formula & case & functional & remark & result \\
\hline
amorphous InGaZnO4 & O atom (bonded to 2 In, 1 Ga and 1 Zn; 3.75 Å from the defect) at an O vacancy holding one H (charge +1; as H on metal; the missing O was bonded to 1 In, 1 Ga and 1 Zn; nearest metals In at 1.9 Å, Ga at 2.3 Å, Zn at 2.4 Å, In at 2.8 Å and In at 3.4 Å) & LAK on r2SCAN geometries & such values missed their lab check; a learned potential made the glass & nuclear quadrupole coupling constant C_Q of ¹⁷O -1.76 MHz \\
a-In–Ga–Zn–O with cation ratio In:Ga:Zn = 2:1:1 & O atom (bonded to 2 In and 1 Ga; 2.36 Å from the defect) at interstitial H (charge +1; as a hydroxyl; nearest metals Zn at 2.4 Å, Ga at 2.5 Å, In at 2.7 Å, Zn at 2.8 Å and Ga at 3.1 Å) & HSE06 on r2SCAN geometries & such values missed their lab check; a learned potential made the glass & nuclear quadrupole coupling constant C_Q of ¹⁷O 5.62 MHz \\
a-In–Ga–Zn–O with cation ratio In:Ga:Zn = 5:1:6 & O atom (bonded to 2 In and 2 Zn; 2.80 Å from the defect) at an O vacancy (charge +2; the missing O was bonded to 2 In and 2 Zn; nearest metals Zn at 2.3 Å, In at 2.4 Å, Zn at 2.5 Å, In at 2.6 Å and Zn at 3.0 Å) & HSE06 on r2SCAN geometries & such values missed their lab check; a learned potential made the glass & nuclear quadrupole coupling constant C_Q of ¹⁷O -2.27 MHz \\
a-In–Ga–Zn–O with cation ratio In:Ga:Zn = 1:2:1 & O atom (bonded to 2 In, 1 Ga and 1 Zn; 3.90 Å from the defect) at interstitial H (charge +1; as a hydroxyl; nearest metals Ga at 2.4 Å, Zn at 2.7 Å, In at 2.7 Å, Ga at 2.8 Å and In at 3.0 Å) & LAK on r2SCAN geometries & such values missed their lab check; a learned potential made the glass & nuclear quadrupole coupling constant C_Q of ¹⁷O -1.85 MHz \\
amorphous In-Ga mixed oxide with a molar In-to-Ga ratio of 1:1 & O atom (bonded to 1 In and 2 Ga; 3.75 Å from the defect) at an O vacancy holding one H (charge +1; as H on metal; the missing O was bonded to 2 In and 1 Ga; nearest metals In at 1.8 Å, In at 2.0 Å, Ga at 2.8 Å, In at 3.6 Å and Ga at 3.7 Å) & r²SCAN & such values missed their lab check; a learned potential made the glass; includes a lasting rearrangement of the glass & nuclear quadrupole coupling constant C_Q of ¹⁷O 3.65 MHz; quadrupole asymmetry parameter η 0.45 \\
a-In–Ga–Zn–O with cation ratio In:Ga:Zn = 3:1:1 & O atom (bonded to 4 In at 2.07 to 2.33 Å), defect-free quenched configuration #1 & r²SCAN & such values missed their lab check; a learned potential made the glass & nuclear quadrupole coupling constant C_Q of ¹⁷O -1.79 MHz; quadrupole asymmetry parameter η 0.87 \\
a-In–Ga–Zn–O with cation ratio In:Ga:Zn = 2:2:1 & O atom (bonded to 3 In and 1 Ga; 2.49 Å from the defect) at interstitial H (charge -1; as a hydroxyl; nearest metals Ga at 2.4 Å, In at 2.6 Å, In at 2.7 Å, In at 3.2 Å and In at 3.2 Å) & r²SCAN & such values missed their lab check; a learned potential made the glass; metals trap two of the electrons, and in HSE06 such forms are almost never as stable as charge +1; includes a lasting rearrangement of the glass & nuclear quadrupole coupling constant C_Q of ¹⁷O 1.58 MHz; quadrupole asymmetry parameter η 0.31 \\
amorphous In-Ga-Zn oxide (In:Ga:Zn = 10:1:1) & O atom (bonded to 3 In and 1 Zn; 3.53 Å from the defect) at interstitial H (charge -1; as H on metal; nearest metals In at 1.9 Å, In at 2.2 Å, In at 2.6 Å, In at 3.2 Å and In at 3.3 Å) & LAK on r2SCAN geometries & such values missed their lab check; a learned potential made the glass; usually not the lowest form at this charge & nuclear quadrupole coupling constant C_Q of ¹⁷O -2.66 MHz \\
amorphous In-Zn oxide (In:Zn = 5:1) & O atom (bonded to 4 In at 2.17 to 2.48 Å), defect-free, quenched sample 1 & LAK on r2SCAN geometries & such values missed their lab check; a learned potential made the glass & nuclear quadrupole coupling constant C_Q of ¹⁷O -1.77 MHz \\
a-In–Ga–Zn–O with cation ratio In:Ga:Zn = 1:4:1 & O atom (bonded to 2 Ga and 1 Zn; 3.86 Å from the defect) at interstitial H (charge +1; as a hydroxyl; nearest metals In at 2.5 Å, In at 2.7 Å, Ga at 3.0 Å, In at 3.2 Å and In at 3.3 Å) & LAK on r2SCAN geometries & such values missed their lab check; a learned potential made the glass & nuclear quadrupole coupling constant C_Q of ¹⁷O 4.90 MHz \\
amorphous Ga-Zn mixed oxide with a molar Ga-to-Zn ratio of 1:1 & O atom (bonded to 3 Ga and 1 Zn; to 3 Ga without the defect; 3.33 Å from the defect) at an O vacancy holding one H (charge -1; as H on metal; the missing O was bonded to 3 Ga; nearest metals Ga at 1.8 Å, Ga at 1.9 Å, Ga at 2.3 Å, Zn at 3.1 Å and Zn at 3.2 Å) & HSE06 on r2SCAN geometries & such values missed their lab check; a learned potential made the glass; metals trap two of the electrons, and in HSE06 such forms are almost never as stable as charge +1 & nuclear quadrupole coupling constant C_Q of ¹⁷O -2.46 MHz \\
amorphous In-Zn mixed oxide with a molar In-to-Zn ratio of 1:2 & O atom (bonded to 1 In and 3 Zn; 3.41 Å from the defect) at interstitial H (charge -1; as a hydroxyl; nearest metals Zn at 2.5 Å, Zn at 2.5 Å, Zn at 2.7 Å, In at 2.9 Å and Zn at 3.1 Å) & HSE06 on r2SCAN geometries & such values missed their lab check; a learned potential made the glass; it may ionize in a larger cell; metals trap two of the electrons, and in HSE06 such forms are almost never as stable as charge +1; includes a lasting rearrangement of the glass & nuclear quadrupole coupling constant C_Q of ¹⁷O 1.95 MHz \\
amorphous In-Ga-Zn oxide (In:Ga:Zn = 1:3:6) & O atom (bonded to 1 Ga and 3 Zn; 3.48 Å from the defect) at an O vacancy (charge 0; the missing O was bonded to 1 In, 1 Ga and 1 Zn; nearest metals Ga at 1.7 Å, In at 1.8 Å, Zn at 2.5 Å, Zn at 3.3 Å and Zn at 3.5 Å) & r²SCAN & such values missed their lab check; a learned potential made the glass & nuclear quadrupole coupling constant C_Q of ¹⁷O -2.70 MHz; quadrupole asymmetry parameter η 0.53 \\
a-In–Ga–Zn–O with cation ratio In:Ga:Zn = 4:2:3 & O atom (bonded to 1 In, 1 Ga and 2 Zn at 1.89 to 2.25 Å), defect-free quenched configuration #6 & HSE06 on r2SCAN geometries & such values missed their lab check; a learned potential made the glass & nuclear quadrupole coupling constant C_Q of ¹⁷O 3.98 MHz \\
a-In–Ga–Zn–O with cation ratio In:Ga:Zn = 2:1:2 & O atom (bonded to 1 In and 2 Ga at 1.86 to 2.35 Å), defect-free quenched configuration #2 & LAK on r2SCAN geometries & such values missed their lab check; a learned potential made the glass & nuclear quadrupole coupling constant C_Q of ¹⁷O -2.70 MHz \\
a-In–Ga–Zn–O with cation ratio In:Ga:Zn = 3:1:2 & O atom (bonded to 1 In, 1 Ga and 1 Zn; 3.56 Å from the defect) at interstitial H (charge +1; as a hydroxyl; nearest metals In at 2.6 Å, In at 2.7 Å, In at 2.7 Å, Zn at 2.9 Å and Ga at 3.0 Å) & LAK on r2SCAN geometries & such values missed their lab check; a learned potential made the glass; the structure isn't a minimum in HSE06 & nuclear quadrupole coupling constant C_Q of ¹⁷O 3.59 MHz \\